DFT results

- intermetallic Fe7Pt [#139]: SevenNet-0 (machine-learned potential) lowest optical phonon at the zone centre (negative if imaginary) 46.99 cm⁻¹
- intermetallic Au6InSn [#187]: PET-OMAD-S (machine-learned potential) lowest optical phonon at the zone centre (negative if imaginary) 28.54 cm⁻¹